First-principles data

Ta2CoRu5 in I4/mmm, tetragonal (at 6 GPa) was studied in DFT-LDA, where its density of states N(E) averaged over approximately EF ± 0.2 eV equals 1.032 states/eV per atom. Ir3Zn in I4/mmm, tetragonal was studied in PET-OMat-S (machine-learned potential), where its lowest zone-center optical phonon frequency (negative if imaginary) equals 130.1 cm⁻¹. Within GGA-PBEsol, SiSO in I212121, orthorhombic (remark: doubtful: the cell and its end members may not have kept one structure) is found to have a mixing energy relative to SiS2 and SiO2 in the I-42d structure of 98.14 meV/atom. Within BLYP, In2H2I3Br in Fmm2, orthorhombic (remark: doubtful: it includes the strain energy of another functional's geometry) is found to have a ΔHf of -0.33 eV atom⁻¹. ScSbS2F2 in Pmn21, orthorhombic was studied in r²SCAN+D3(BJ), where its mean atomic volume equals 20.4 Å³ per atom. Pb4MgSe5 in R-3m, rhombohedral was studied in r²SCAN, where its CBM effective mass equals 0.24 m0. Sr2NbO4 in I4/mmm, tetragonal (-1% uniaxial strain along [110]) was studied in r²SCAN+SOC, where its theoretical band-gap energy equals 0.00 eV. Within MS0, Pt5Ag3 in R-3m, rhombohedral is found to have a ΔHf of 0.01 eV atom⁻¹. ZrPd3Au2 in Cmmm, orthorhombic (+2% biaxial strain in the (001) plane) was studied in r²SCAN, where its cell parameter a equals 4.167 Å, its b equals 12.63 Å, its lattice parameter c equals 3.833 Å, its crystallographic density Dx equals 13.24 g/cm³, its mean distance to the closest neighbouring atom equals 2.814 Å and its shortest bond length from Pd to its first coordination sphere equals 2.807 Å. Cu2MnSiS3Te in Cm was studied in PBEsol+DMFT (remark: not the ground state), where its theoretical band-gap energy equals 1.83 eV. Ge6S2SeTe3 in C2/m was studied in r²SCAN (remark: doubtful: the gap is so narrow that the bands may be inverted), where its harmonic average of the effective mass of holes over crystal directions equals 0.028 m0. Within PET-MAD-S 1.6 (machine-learned potential), Hf2ZrAg in P4/mmm, tetragonal is found to have a Hill-averaged shear modulus GH of 42.22 GPa, a VRH Young's modulus of 111.0 GPa, a single-crystal elastic constant C11 of 150.0 GPa, a single-crystal elastic constant C12 of 58.27 GPa, a single-crystal elastic constant C13 of 87.03 GPa and a single-crystal elastic constant C33 of 131.9 GPa. Pb3HgSTe3 in Amm2, orthorhombic was studied in PET-OMAD-S (machine-learned potential), where its bulk modulus B equals 30 GPa. Within optB88-vdW, MgTaIrZn in F-43m is found to have a mean atomic volume of 15.8 Å³ per atom. Within BEEF-vdW, SbNO in Cc is found to have a lowest zone-center optical phonon frequency (negative if imaginary) of 128.2 cm⁻¹. HfSn3S6Te2 in P3m1, trigonal was studied in HSE06+D3(BJ), where its theoretical band-gap energy equals 0.00 eV. Within r²SCAN, CsNaAuBi in Ama2, orthorhombic is found to have a lowest zone-center optical phonon frequency (negative if imaginary) of 23.37 cm⁻¹. TlSbTeO6 in P312, trigonal was studied in HSE, where its cell parameter a equals 5.248 Å, its lattice parameter c equals 6.408 Å, its crystallographic density Dx equals 5.972 g/cm³ and its mean distance to the closest neighbouring atom equals 2.049 Å. Within HISS+SOC, Pb6Se5Te in C2/m, monoclinic is found to have a theoretical band-gap energy of 0.30 eV. Within HSE03, NbCo2Cu in Fm-3m, cubic is found to have a Poisson's ratio from the Hill-averaged bulk and shear moduli of 0.336. Within HSE, TaNb2Au6 in R-3m, rhombohedral is found to have a mean atomic volume of 17.1 Å³ per atom. Sn4S3Se3Te2 in P3m1 was studied in rVV10, where its ΔHf equals -0.28 eV atom⁻¹. ordered Ti3In0.5Ga0.5 in P-6m2, hexagonal was studied in DFT-LDA, where its density of states N(E) averaged over approximately EF ± 0.2 eV equals 0.967 states/eV per atom. Ti4C3N in P4/mmm was studied in PET-MAD-S 1.6 (machine-learned potential) (remark: without LO-TO splitting), where its maximum zone-center phonon frequency (no LO-TO splitting) equals 623 cm⁻¹.